First-principles data

* PtSSe (P3m1, trigonal): rVV10 density of states within about 0.4 eV of the Fermi level 0.146 states/eV per atom
* PdZrAs2 (P4/nmm, tetragonal), (100) surface plane, 5.8 Å film: r²SCAN+D3(BJ) calculated band gap 0.00 eV
* Ag9Cu (P2/m): HSE formation energy 0.02 eV per atom
* Pd2AgSn4 (R-3m, rhombohedral): GGA-PBEsol (remark: doubtful) density of states within about 0.2 eV of the Fermi level 0.365 states/eV per atom
* Ti4C2SSe (P-6m2, hexagonal), (11-20) surface plane, 4.8 Å film: PET-OMat-S (machine-learned potential) surface energy 1.97 J/m²
* ScNi2P2 (P-3m1, trigonal), Nb_Sc center, 1 in 6: HSE substitution energy 0.95 eV
* MgY2GeO6 (R-3, rhombohedral): GGA-PBEsol calculated widest gap near the Fermi level 4.914 eV, calculated gap between filled and empty levels 4.914 eV
* Sr3BSbO3 (P63/mmc): r²SCAN lattice constant a 5.345 Å, lattice constant c 13.67 Å
* CaIrGaSn (Cmc21, orthorhombic), (010) surface plane, 10.5 Å film: HSE (remark: doubtful: it includes the strain energy of another functional's geometry) surface energy 0.81 J/m²
* Ti5Zn4Al (P4/mmm): GGA-PBEsol density of states within about 0.2 eV of the Fermi level 1.011 states/eV per atom, spin polarisation near the Fermi level -4.53 %, largest spin moment on one atom 0.179 μB
* ZrRh3Zn2 (P-3m1, trigonal), (10-10) surface plane, 3.8 Å film: r²SCAN surface energy 2.08 J/m²
* SrCaGe (P4/nmm): r²SCAN hole mass (harmonic mean over directions) 0.434 m_e